Computed values

Compound; System; Functional; Remark; Result
amorphous SiO2 with 4.1 OH per nm²; "tricarbonyl(trimethylenemethane)ruthenium adsorbed on a full inhibitor layer of phenylphosphonic acid (bound by PhPO3H2 + OH* → PC6H6O3* + H2O; 3.4 per nm²), less one molecule per cell,, 1.45 nm² cell"; transition-state theory on ωB97M-V//r2SCAN+rVV10; "not checked against measurements; one patch of a glass that a learned potential made; the slab has a lower form; with estimated vibrations"; "Arrhenius activation energy of molecular desorption at 250 °C 0.76 eV; log10 of the first-order rate constant for molecular desorption in s⁻¹ at 150 °C 8.4; log10 of the first-order rate constant for molecular desorption in s⁻¹ at 250 °C 10.2; log10 of the first-order rate constant for molecular desorption in s⁻¹ at 350 °C 11.4"
bare TiN(100) surface; "MoO2Cl2 adsorbed on a full inhibitor layer of methanesulfonic acid (bound by MeSO3H → CH3SO3* + ½ H2; 5.6 per nm²), less one molecule per cell,, 1.78 nm² cell"; transition-state theory on r2SCAN+rVV10; "not checked against measurements; its electronic state is in doubt; with estimated vibrations"; "Arrhenius activation energy of molecular desorption at 400 °C 1.81 eV; log10 of the desorption prefactor of the molecularly adsorbed species in s⁻¹ at 400 °C 19.1; log10 of the first-order rate constant for molecular desorption in s⁻¹ at 250 °C 1.6; log10 of the first-order rate constant for molecular desorption in s⁻¹ at 400 °C 5.5; log10 of the first-order rate constant for molecular desorption in s⁻¹ at 550 °C 8.0"
amorphous HfO2 with 6.7 OH per nm²; tetrakis(dimethylamido)molybdenum adsorbed, 1.19 nm² cell; transition-state theory on ωB97M-V//r2SCAN+rVV10; "not checked against measurements; a structure isn't fully relaxed; one patch of a glass that a learned potential made"; "Arrhenius activation energy of molecular desorption at 250 °C 1.54 eV; log10 of the first-order rate constant for molecular desorption in s⁻¹ at 150 °C 5.0; log10 of the first-order rate constant for molecular desorption in s⁻¹ at 250 °C 8.5; log10 of the first-order rate constant for molecular desorption in s⁻¹ at 350 °C 10.9; log10 of the first-order rate constant for molecular desorption in s⁻¹ at 450 °C 12.6"
amorphous Si3N4 with 4.3 NH2 and 4.3 NH per nm²; "MoCl5 adsorbed on a full inhibitor layer of phenol (bound by phenol → C6H5O* + H*; 1.7 per nm²), less one molecule per cell,, 1.16 nm² cell"; transition-state theory on optB88-vdW//r2SCAN+rVV10; "not checked against measurements; its electronic state is in doubt; one patch of a glass that a learned potential made; the slab has a lower form; with estimated vibrations"; "Arrhenius activation energy of molecular desorption at 400 °C 1.63 eV; log10 of the first-order rate constant for molecular desorption in s⁻¹ at 250 °C 3.5; log10 of the first-order rate constant for molecular desorption in s⁻¹ at 400 °C 7.0; log10 of the first-order rate constant for molecular desorption in s⁻¹ at 550 °C 9.3"